Calculated properties

## interstitial C near the interfaces of SiO₂ on 4H-SiC(0001) and (000-1), 4.2 Å deep in the 4H-SiC from interface 1, Si face (0001) in contact with SiO₂, bonds to 1 C + 2 Si in charge state +2, to 1 C + 3 Si in charge state -2
r²SCAN results
remark: one site in one model; a lower state of another sort isn't counted; the same calculation in HSE06 missed its lab check
Et − Ev (+2/+1), 4H-SiC: 0.38 eV
Et − Ev (+1/0), 4H-SiC: 1.13 eV